Within DD-r2SCAN, a complex of a Fe dopant on a Ga site and H at an interstitial site (Fe_Ga–H_i) in monoclinic Ga2O3 (Ga sublattice position coordinated by 6 O atoms, mean separation 2.00 Å, total spin magnetization 5 μB (charge state +1), 4 μB (charge state 0), metastable state of the +1 defect) (remark: the host also self-traps holes; such values missed their lab check) is found to have a vertical emission energy if radiative (hole capture at charge 0) of 2.78 eV and a vertical photoionization energy (hole release from charge +1) of 4.90 eV.
Within r2SCAN, a complex of an In dopant on a Ga site and a vacant Ga site (In_Ga–Va_Ga) in hexagonal GaN (net magnetization 1 μB (q = -2), 0 μB (q = -3)) (remark: such energies were too low in their lab check) is found to have a vertical emission energy if radiative (electron capture at charge -2) of 0.12 eV, a vertical photoionization energy (electron release from charge -3) of 0.90 eV, a vertical emission energy if radiative (hole capture at charge -3) of 1.47 eV and a vertical photoionization energy (hole release from charge -2) of 2.25 eV.
Within DD-r2SCAN, N at an interstitial site (N_i) in c-In2O3 (net magnetization 0 μB (q = +3), 1 μB (q = +2)) (remark: such values missed their lab check) is found to have a vertical emission energy if radiative (electron capture at charge +3) of 0.67 eV.
Within r2SCAN, a complex of a vacant O site and H at an interstitial site (Va_O–H_i) in ZrHfO4 (Pc, monoclinic) (O site, 2 Hf + 2 Zr neighbours at a mean 2.19 Å, net moment 0 μB at charge -1 and 1 μB at charge -2, metastable form at charge -2) (remark: one charge would lose its carrier to a band; the host also self-traps holes; such energies were too low in their lab check) is found to have a vertical emission energy if radiative (hole capture at charge -2) of 3.76 eV.
Within HSE06, a Bi dopant on a Zr site (Bi_Zr) in m-ZrO2 (net magnetization 0 μB (q = +1), 1 μB (q = 0)) (remark: one charge is never the lowest (negative U); such energies were too low in their lab check) is found to have a vertical emission energy if radiative (electron capture at charge +1) of 2.05 eV and a vertical photoionization energy (electron release from charge 0) of 4.21 eV.
Cd on Si's site in diamond cubic Si (Fd-3m) (net spin 3 μB at charge +1 and 2 μB at charge 0) was studied in DD-r2SCAN (remark: the spin is unsure; such values missed their lab check), where its vertical emission energy if radiative (electron capture at charge +1) equals 0.85 eV, its vertical photoionization energy (electron release from charge 0) equals 1.09 eV, its vertical emission energy if radiative (hole capture at charge 0) equals 0.06 eV and its vertical photoionization energy (hole release from charge +1) equals 0.30 eV.
Within HISS, a vacancy of Al in θ-Al2O3 (C2/m) (on the Al site with 4 O neighbours at a mean 1.77 Å, net spin 1 μB at charge -2 and 0 μB at charge -3) (remark: an unsure charge correction; such values missed their lab check) is found to have a vertical emission energy if radiative (electron capture at charge -2) of 3.14 eV, a vertical photoionization energy (electron release from charge -3) of 6.34 eV, a vertical emission energy if radiative (hole capture at charge -3) of 1.50 eV and a vertical photoionization energy (hole release from charge -2) of 4.70 eV.
A complex of a C dopant on a N site and a vacant N site (C_N–Va_N) in β-Si3N4 (N sites: CN = 3 to Si, d_avg = 1.73 Å, and CN = 3 to Si, d_avg = 1.74 Å, M = 0 μB (q = 0), 1 μB (q = -1)) was studied in HISS (remark: such values missed their lab check), where its vertical emission energy if radiative (electron capture at charge 0) equals 0.78 eV, its vertical photoionization energy (electron release from charge -1) equals 3.82 eV, its vertical emission energy if radiative (hole capture at charge -1) equals 2.81 eV and its vertical photoionization energy (hole release from charge 0) equals 5.85 eV.
A Cr dopant on a La site (Cr_La) in A-type La2O3 (net magnetization 3 μB (q = 0), 4 μB (q = -1)) was studied in HSE06 (remark: the host also self-traps holes; such energies were too low in their lab check), where its vertical emission energy if radiative (hole capture at charge -1) equals 1.22 eV and its vertical photoionization energy (hole release from charge 0) equals 4.85 eV.
Within r2SCAN, an O self-interstitial (O_i) in zincite (ZnO) (net magnetization 1 μB (q = +1), 0 μB (q = 0)) (remark: one charge would lose its carrier to a band; such energies were too low in their lab check) is found to have a vertical emission energy if radiative (electron capture at charge +1) of 0.61 eV and a vertical photoionization energy (hole release from charge +1) of 0.65 eV.
Sb on Zn's site in ZnTe (F-43m) (net spin 1 μB at charge 0 and 0 μB at charge -1) was studied in HISS (remark: such values missed their lab check), where its vertical emission energy if radiative (electron capture at charge 0) equals 0.35 eV, its vertical photoionization energy (electron release from charge -1) equals 1.64 eV, its vertical emission energy if radiative (hole capture at charge -1) equals 1.00 eV and its vertical photoionization energy (hole release from charge 0) equals 2.28 eV.
A B self-interstitial (B_i) in cubic BN (spin state with total moment 0 μB for defect charge +1 and 1 μB for defect charge 0, metastable form of the defect at charge +1) was studied in HSE06 (remark: such energies were too low in their lab check), where its vertical emission energy if radiative (electron capture at charge +1) equals 0.63 eV, its vertical photoionization energy (electron release from charge 0) equals 4.05 eV, its vertical emission energy if radiative (hole capture at charge 0) equals 1.74 eV and its vertical photoionization energy (hole release from charge +1) equals 5.15 eV.
A Cr dopant on an Al site (Cr_Al) in rhombohedral AlLaO3 (net magnetization 1 μB (q = +2), 2 μB (q = +1)) was studied in HSE06 (remark: such energies were too low in their lab check), where its vertical emission energy if radiative (electron capture at charge +2) equals 4.14 eV and its vertical photoionization energy (hole release from charge +2) equals 1.32 eV.
A complex of an Al dopant on a Hf site and an Al dopant on a Hf site (Al_Hf–Al_Hf) in monoclinic HfO2 (P21/c, monoclinic) (net magnetization 1 μB (q = +1), 0 μB (q = 0)) was studied in DD-r2SCAN (remark: the same atoms are lower as another defect; such values missed their lab check), where its vertical emission energy if radiative (electron capture at charge +1) equals 3.71 eV.
A complex of a Ca dopant on an Al site and a vacant Al site (Ca_Al–Va_Al) in 2H-AlN (net magnetization 0 μB (q = 0), 1 μB (q = -1)) was studied in DD-r2SCAN (remark: a lower electronic state was found; such values missed their lab check), where its vertical emission energy if radiative (electron capture at charge 0) equals 3.00 eV, its vertical photoionization energy (electron release from charge -1) equals 5.39 eV, its vertical emission energy if radiative (hole capture at charge -1) equals 1.26 eV and its vertical photoionization energy (hole release from charge 0) equals 3.65 eV.
An Ir dopant on a Ga site (Ir_Ga) in zinc-blende GaP (net magnetization 1 μB (q = +1), 0 μB (q = 0)) was studied in r2SCAN (remark: the spin is unsure; such energies were too low in their lab check), where its vertical emission energy if radiative (electron capture at charge +1) equals 1.12 eV, its vertical photoionization energy (electron release from charge 0) equals 1.56 eV, its vertical emission energy if radiative (hole capture at charge 0) equals 0.29 eV and its vertical photoionization energy (hole release from charge +1) equals 0.73 eV.
A vanadium dopant on a Si site in sinoite (Si2N2O) (net magnetization 0 μB (q = +1), 1 μB (q = 0)) was studied in HSE06 (remark: such energies were too low in their lab check), where its vertical emission energy if radiative (electron capture at charge +1) equals 4.07 eV, its vertical photoionization energy (electron release from charge 0) equals 5.87 eV, its vertical emission energy if radiative (hole capture at charge 0) equals 0.72 eV and its vertical photoionization energy (hole release from charge +1) equals 2.53 eV.
Fe on Si's site in 3C-SiC (F-43m) (net spin 3 μB at charge +1 and 4 μB at charge 0) was studied in HSE06 (remark: such energies were too low in their lab check), where its vertical emission energy if radiative (electron capture at charge +1) equals 1.37 eV, its vertical photoionization energy (electron release from charge 0) equals 1.94 eV, its vertical emission energy if radiative (hole capture at charge 0) equals 0.28 eV and its vertical photoionization energy (hole release from charge +1) equals 0.86 eV.
Within HSE06, a Ge dopant on a Hf site (Ge_Hf) in HfSiO4 (I41/amd, tetragonal) (net magnetization 1 μB (q = +1), 0 μB (q = 0)) (remark: such energies were too low in their lab check) is found to have a vertical emission energy if radiative (electron capture at charge +1) of 5.43 eV and a vertical photoionization energy (hole release from charge +1) of 1.81 eV.
Within DD-r2SCAN, Te on As's site next to a vacancy of As in zinc-blende GaAs (F-43m) (net spin 0 μB at charge +2 and 1 μB at charge +1) (remark: one charge is never the lowest (negative U); such values missed their lab check) is found to have a vertical emission energy if radiative (electron capture at charge +2) of 0.26 eV, a vertical photoionization energy (electron release from charge +1) of 1.19 eV, a vertical emission energy if radiative (hole capture at charge +1) of 0.16 eV and a vertical photoionization energy (hole release from charge +2) of 1.09 eV.
Within r2SCAN, a Ti dopant on a Mg site (Ti_Mg) in MgO (Fm-3m, cubic) (net magnetization 1 μB (q = +1), 2 μB (q = 0)) (remark: such energies were too low in their lab check) is found to have a vertical emission energy if radiative (electron capture at charge +1) of 0.21 eV, a vertical photoionization energy (electron release from charge 0) of 2.71 eV, a vertical emission energy if radiative (hole capture at charge 0) of 2.98 eV and a vertical photoionization energy (hole release from charge +1) of 5.48 eV.
A complex of an Al dopant on a Si site and F at an interstitial site (Al_Si–F_i) in α-quartz SiO2 (P3221, trigonal) (net magnetization 1 μB (q = -1), 0 μB (q = -2)) was studied in DD-r2SCAN (remark: it has rearranged away from the named sites; the pair isn't bound at some charges; such values missed their lab check), where its vertical emission energy if radiative (electron capture at charge -1) equals 3.17 eV, its vertical photoionization energy (electron release from charge -2) equals 7.14 eV, its vertical emission energy if radiative (hole capture at charge -2) equals 3.44 eV and its vertical photoionization energy (hole release from charge -1) equals 7.41 eV.
A vacancy of Be in wurtzite BeO (P63mc) (net spin 3 μB at charge +1 and 2 μB at charge 0) was studied in DD-r2SCAN (remark: such values missed their lab check), where its vertical emission energy if radiative (electron capture at charge +1) equals 8.06 eV, its vertical photoionization energy (electron release from charge 0) equals 10.70 eV, its vertical emission energy if radiative (hole capture at charge 0) equals 1.01 eV and its vertical photoionization energy (hole release from charge +1) equals 3.65 eV.
Within DD-r2SCAN, antisite As on the Ga sublattice (As_Ga) in CuAu-type GaInAs2 (net magnetization 0 μB (q = +2), 1 μB (q = +1)) (remark: such values missed their lab check) is found to have a vertical emission energy if radiative (electron capture at charge +2) of 0.27 eV, a vertical photoionization energy (electron release from charge +1) of 0.61 eV and a vertical photoionization energy (hole release from charge +2) of 0.38 eV.